| compound | system | theory | remark | log10 of the molecular desorption rate constant in s⁻¹ at 150 °C |
|---|---|---|---|---|
| Cu2O(100) with bridging OH at an areal density of 5.6/nm², standing in for copper's native oxide | tetrakis(dimethylamido)hafnium adsorbed on a full inhibitor layer of ethanol (bound by EtOH + OH* → C2H5O* + H2O; 5.6 per nm²), less one molecule per cell,, 1.43 nm² cell | transition-state theory on HSE06-D3(BJ)//r²SCAN+rVV10 | not checked against measurements; with estimated vibrations | 11.8 |